Computed values

formula & symmetry & theory & formation energy [eV atom⁻¹] \\
\hline
hexagonal Bi2Mn6P & #189 & MACE-MPA-0 (machine-learned potential) & 0.1 \\
rhombohedral Ag6Ta7 & #166 & r2SCAN & 0.4 \\